compound	symmetry	system	method	remark	result
HfCp(NMe2)3 adsorbed on Ge(100)-(2×1), with one OH and one H on each dimer, and every OH on the same side of the row	-	coverage 0.78 per nm², intact	r²SCAN+rVV10	partly dissociated, with a bond stretched by over 18%; at best metastable, as a reacted form is lower in r2SCAN+rVV10	Bader charge on the adsorbate (net, positive for electron loss) 0.25 e; vacuum-level change caused by the adsorbate -0.50 eV
solid Ti(C11H21Si2)2(NH2) (C11H21Si2 has SMILES C[Si](C)(C)c1cc[c-]([Si](C)(C)C)c1)	-	molecular crystal, space group P21/c, 4 formula units per primitive cell	r²SCAN+rVV10//rev-vdW-DF2	the same calculation in rev-vdW-DF2 missed its lab check on differences between like compounds	static sublimation energy without vibrational contributions 151.8 kJ mol⁻¹; ΔH_sub(298 K) estimated as ΔE_static − 2RT 146.8 kJ mol⁻¹
aqueous-phase oxidation of SiF₃-Ge(GeH₃)₃ (a cluster representing SiGe) at the Si-Ge bond by the HO₂⁻ ion	-	3 further explicit waters, etchant at 1 mol/L, multistep oxidation	B3LYP-D4/C-PCM	this method missed its lab check; another path, with a much lower barrier, may be taken instead; ωB97M-V's barriers for Ge and SiGe are far above those from measured etch rates	Gibbs energy change at 25 °C on going from the structure at the foot of the ωB97M-V barrier to the one at its top 17.6 kJ mol⁻¹
O vacancy near the interface of SiO₂ on the polar faces of Al₀.₂₅Ga₀.₇₅N	-	3.0 Å into the amorphous SiO2 from interface 1, the metal face, (0001), of Al0.25Ga0.75N against SiO2, total charge 0, reaction: Si-Si + H2O → Si-OH + H-Si	HISS + transition-state theory with a kT/h prefactor	one path at one site in one model; may include a change elsewhere in the stack; more than one step, with one saddle converged; not checked against measurements	log10 of the reverse-reaction rate per second with zero-point vibrational energy correction, 125 °C -24.1; log10 of the reverse-reaction rate per second with zero-point vibrational energy correction, 400 °C -8.7
Si(111) with a full monolayer of F, one bound to each top Si atom	-	Cl atom (in Cl3Zr; bonded to Zr; one of 3 alike) of reacted ZrCl4 (split into Cl3FZr (with F from the slab, on F) and Cl (on Si)), coverage 0.87 per nm²	PBEsol ΔSCF on r²SCAN+rVV10 geometries	not checked against measurements; an idealized termination; other products may be lower	Cl 2p3/2 core-level shift (CLS) from the line of Cl bound to Zr in gas-phase ZrCl₄ -0.99 eV
Ga3AlP4	P-43m	Ge on Al's site, an ordered alloy, with the pure elements as reservoirs	rev-vdW-DF2 with HSE06 band edges	not checked against measurements	defect formation enthalpy with the Fermi energy at midgap 1.53 eV; most stable charge state with the Fermi level at midgap 1 e
alpha-GaN	-	Zn at the Ga position adjacent to Sc at the Ga position, charge -1	r2SCAN	such values missed their lab check	initial-state N 1s core-level shift ΔEB with respect to the perfect crystal for the atom at 1.2 Å from the defect centre -1.24 eV; initial-state N 1s core-level shift ΔEB with respect to the perfect crystal for the atom at 2.2 Å from the defect centre -0.88 eV; initial-state contribution to the N 1s XPS binding-energy shift from the pristine crystal, averaged over 2 atoms 2.6 Å from the defect centre -0.84 eV; initial-state contribution to the N 1s XPS binding-energy shift from the pristine crystal, averaged over 2 atoms 3.2 Å from the defect centre -0.77 eV; initial-state N 1s core-level shift ΔEB with respect to the perfect crystal for the atom at 3.5 Å from the defect centre -0.85 eV
adsorbed NH₂NH on Ir(111) with preadsorbed Cl at 7.8 atoms/nm²	-	1.03 nm² cell	rev-vdW-DF2	the search may have missed a lower arrangement of the layer	nearest surface Ir distance from adsorbate N 2.09 Å; longest N–H bond in the adsorbed species 1.05 Å; d(N–N) in the adsorbate 1.43 Å
AlH(CH₃)₂Cl* + TiCl₃* → Ti(CH₃)Cl₃* + AlH(CH₃)Cl* on Al₃Ti(110) (Al termination)	-	-	rev-vdW-DF2	this method puts whole depositions too far uphill	energy of reaction with all species adsorbed separately -0.45 eV
amorphous Ga-Zn-O with Ga:Zn = 2:1	-	Zn atom (bonded to 4 O at 1.95 to 2.09 Å), defect-free, quenched sample 5	LAK on r²SCAN geometries	such values missed their lab check; a learned potential made the glass	⁶⁷Zn C_Q 22.2 MHz
rutile TiO₂	-	Rh at the Ti position, net spin 2 μB at charge +1 and 1 μB at charge 0, in a metastable form at charge +1 and 0	r²SCAN + one-dimensional multiphonon theory with HSE06 coupling	depends on the cell's size; other routes probably dominate; such values missed their lab check badly, and real capture can be far faster	direct multiphonon electron capture cross-section at room temperature, charge state +1 3e-23 cm²
MgO	Fm-3m	Al on Mg's site next to Li on Mg's site, charge 0, atom: O with 1 Al at 1.93 Å, 4 Mg at 2.06 to 2.22 Å and 1 Li at 2.18 Å, 1.9 Å from the defect	r²SCAN ΔSCF	such values missed their lab check	O 1s binding energy shift with respect to the pristine bulk 0.07 eV; initial-state contribution to the O 1s core-level shift relative to the perfect crystal 0.09 eV; screening contribution to the O 1s binding-energy shift with respect to the pristine crystal -0.02 eV